Computed values

[r2SCAN shifted to the HSE06 gap] CrKSe2 in No. 166: n(E ⊥ c) at 589 nm = 3.41, refractive index n in the crystallographic c direction at λ = 589 nm = 2.79
[r2SCAN shifted to the HSE06 gap] Y5BiP6 in C2/m: index of refraction at 589 nm for light polarized perpendicular to the ab-plane = 4.53, RI at 589 nm (along b) = 4.50, refractive index along the a axis at 589 nm = 4.54
[r2SCAN+rVV10 shifted to the HSE06 gap] (HBr)(Br2) in P-1: index of refraction at 589 nm for light polarized perpendicular to the ab-plane = 1.65, index of refraction at 40° to the a-axis for a wavelength of 589 nm = 1.83, n (λ = 589 nm, E at 34° to b) = 3.07
[r2SCAN+rVV10 shifted to the HSE06 gap] HfInCuTe3 in No. 11: refractive index along the a axis at 589 nm = 4.46, RI at 589 nm (along b) = 4.57, index of refraction at 589 nm for light polarized perpendicular to the ab-plane = 5.05
[r2SCAN shifted to the HSE06 gap + spin-orbit coupling] URb4S5 in No. 79: n(E ⊥ c) at 589 nm = 2.41, refractive index n in the crystallographic c direction at λ = 589 nm = 2.18
[r2SCAN+U shifted to the HSE06 gap] MnNa4TeO6 in No. 5: index of refraction at 589 nm for light polarized perpendicular to the ab-plane = 1.76, RI at 589 nm (along b) = 1.79, refractive index along the a axis at 589 nm = 1.80
[r2SCAN+U shifted to the HSE06 gap] UKRb2Br8 in No. 10: RI at 589 nm (along b) = 1.56, index of refraction at 32° to the a-axis for a wavelength of 589 nm = 1.60, principal index of refraction at λ = 589 nm with vibration direction 38° from c = 1.73
[r2SCAN shifted to the HSE06 gap] Eu2TeF2 in I4/mmm: n(E ⊥ c) at 589 nm = 2.40, refractive index n in the crystallographic c direction at λ = 589 nm = 2.30
[r2SCAN+U+rVV10 shifted to the HSE06 gap] CdI2-type MnI2: n(E ⊥ c) at 589 nm = 2.29, refractive index n in the crystallographic c direction at λ = 589 nm = 2.23
[r2SCAN shifted to the HSE06 gap + spin-orbit coupling] Ag3Sc3HfTe8 in R-3m: n(E ⊥ c) at 589 nm = 4.18, refractive index n in the crystallographic c direction at λ = 589 nm = 3.74
[r2SCAN+rVV10 shifted to the HSE06 gap] C2H5FeN2O2S in No. 14: index of refraction at 42° to the a-axis for a wavelength of 589 nm = 1.80, principal index of refraction at λ = 589 nm with vibration direction 18° from c = 2.38, RI at 589 nm (along b) = 2.41
[r2SCAN shifted to the HSE06 gap] AcAl3B4O12 in No. 155: n(E ⊥ c) at 589 nm = 1.77, refractive index n in the crystallographic c direction at λ = 589 nm = 1.71
[r2SCAN shifted to the HSE06 gap] Ag2KRb3H6 in No. 164: n(E ⊥ c) at 589 nm = 1.82, refractive index n in the crystallographic c direction at λ = 589 nm = 1.77
[r2SCAN+U shifted to the HSE06 gap] Cr2ReO6 in P42/mnm: n(E ⊥ c) at 589 nm = 2.97, refractive index n in the crystallographic c direction at λ = 589 nm = 3.19
[r2SCAN+rVV10 shifted to the HSE06 gap] Hf(SO4)2·4H2O in No. 70: refractive index along the a axis at 589 nm = 1.63, RI at 589 nm (along b) = 1.67, refractive index n in the crystallographic c direction at λ = 589 nm = 1.68
[r2SCAN+rVV10 shifted to the HSE06 gap] NH3BH3 in No. 36: refractive index along the a axis at 589 nm = 1.57, RI at 589 nm (along b) = 1.56, refractive index n in the crystallographic c direction at λ = 589 nm = 1.55
[r2SCAN shifted to the HSE06 gap] AmI3O9 in No. 14: RI at 589 nm (along b) = 1.94, refractive index n in the crystallographic c direction at λ = 589 nm = 1.97, refractive index along a* (λ = 589 nm) = 2.03
[r2SCAN+rVV10 shifted to the HSE06 gap] In2LaRbCl6 in No. 146: n(E ⊥ c) at 589 nm = 1.92, refractive index n in the crystallographic c direction at λ = 589 nm = 1.91
[r2SCAN+rVV10 shifted to the HSE06 gap] C12H9BrN4O in P-1: n (λ = 589 nm, E at 30° to b) = 1.55, index of refraction at 28° to the a-axis for a wavelength of 589 nm = 1.98, principal index of refraction at λ = 589 nm with vibration direction 36° from c = 2.51
[r2SCAN+U+rVV10 shifted to the HSE06 gap] W2Rb3Cl9 in No. 194: n(E ⊥ c) at 589 nm = 1.95, refractive index n in the crystallographic c direction at λ = 589 nm = 2.06
[r2SCAN+rVV10 shifted to the HSE06 gap] PbGd2At2 in No. 164: n(E ⊥ c) at 589 nm = 1.84, refractive index n in the crystallographic c direction at λ = 589 nm = 3.24
[r2SCAN+rVV10 shifted to the HSE06 gap] MgY2Se4 in No. 62: refractive index along the a axis at 589 nm = 2.53, RI at 589 nm (along b) = 2.55, refractive index n in the crystallographic c direction at λ = 589 nm = 2.51
[r2SCAN+rVV10 shifted to the HSE06 gap] TeO2 in No. 15: RI at 589 nm (along b) = 1.99, index of refraction at 22° to the a-axis for a wavelength of 589 nm = 2.21, principal index of refraction at λ = 589 nm with vibration direction 33° from c = 2.35 [experiment: TeO2 (phase not stated): refractive index 2.18 (single crystal, in the basal plane, long-wavelength limit)]
[r2SCAN shifted to the HSE06 gap] Ti3Cd2O8 in No. 12: index of refraction at 7° to the a-axis for a wavelength of 589 nm = 2.16, RI at 589 nm (along b) = 2.27, principal refractive index at 589 nm (axis nearly normal to the ab plane) = 2.28
[r2SCAN+rVV10 shifted to the HSE06 gap] C18H15BrF3NO in P1: RI at 589 nm (along b) = 1.63, index of refraction at 10° to the a-axis for a wavelength of 589 nm = 1.75, principal index of refraction at λ = 589 nm with vibration direction 25° from c = 1.94
[r2SCAN shifted to the HSE06 gap] ZrCu2TeSeS in No. 12: RI at 589 nm (along b) = 3.19, index of refraction at 45° to the a-axis for a wavelength of 589 nm = 3.55, principal index of refraction at λ = 589 nm with vibration direction 34° from c = 4.11
[r2SCAN+rVV10 shifted to the HSE06 gap] Cs3TbTm2Te6 in C2/m: index of refraction at 589 nm for light polarized perpendicular to the ab-plane = 2.61, RI at 589 nm (along b) = 2.80, refractive index along the a axis at 589 nm = 2.80
[r2SCAN+rVV10 shifted to the HSE06 gap] Ca4Se3Cl2 in C2/m: principal index of refraction at λ = 589 nm with vibration direction 56° from c = 2.02, index of refraction at 23° to the a-axis for a wavelength of 589 nm = 2.10, RI at 589 nm (along b) = 2.12
[r2SCAN+U+rVV10 shifted to the HSE06 gap] C14H18N2Ni2O14 in No. 2: n (λ = 589 nm, E at 28° to b) = 1.67, index of refraction at 46° to the a-axis for a wavelength of 589 nm = 1.76, principal index of refraction at λ = 589 nm with vibration direction 37° from c = 1.82
[r2SCAN shifted to the HSE06 gap] NaKRb2H4 in No. 63: refractive index along the a axis at 589 nm = 1.64, RI at 589 nm (along b) = 1.64, refractive index n in the crystallographic c direction at λ = 589 nm = 1.63
[r2SCAN+U shifted to the HSE06 gap] Mn3(SeO3)3·H2O in No. 2: index of refraction at 22° to the a-axis for a wavelength of 589 nm = 1.76, principal index of refraction at λ = 589 nm with vibration direction 34° from c = 1.80, n (λ = 589 nm, E at 26° to b) = 1.86
[r2SCAN shifted to the HSE06 gap] RuSbO4 in No. 109: n(E ⊥ c) at 589 nm = 2.86, refractive index n in the crystallographic c direction at λ = 589 nm = 3.07